First-principles data

DFT-r2SCAN run on La3In4 [Cmcm] finished: width of the hyperbolic region = 0.00 eV, mean imaginary part of the interband dielectric function from 800 to 2500 nm = 35
DFT-r2SCAN run on Mo-Ni-Rh compound MoNiRh2 [Pmmn, orthorhombic] finished: mean Bader charge on molybdenum atoms = 0.98 e, mean Bader charge on nickel atoms = -0.08 e, mean Bader charge on rhodium atoms = -0.45 e